HfTa₃C₄ (R-3m, No. 166), neutral N interstitial defect, (111) biaxial strain ε = +3%, 32-atom cell, relative to the pure elements by GGA-PBE (remark: doubtful) -> defect formation energy 2.57 eV
Cs₂RbAgF₆ (Fm-3m, No. 225), neutral antisite Cs on the Rb sublattice, 40-atom supercell, referenced to the pure elements by r²SCAN (remark: doubtful: it includes the strain energy of another functional's geometry) -> defect formation energy 0.34 eV
Ti₅CN₄ (R-3m, No. 166), neutral N-site vacancy (site 1 of 2), 40-atom supercell, referenced to the pure elements by MACE-MPA-0 (machine-learned potential) -> defect formation energy 2.93 eV
NbMoSSe₃ (P3m1, No. 156), neutral Se-site vacancy (site 1 of 3), 24-atom supercell, referenced to the pure elements by MACE-MPA-0 (machine-learned potential) (remark: doubtful: it includes the strain energy of another functional's geometry) -> defect formation energy 2.28 eV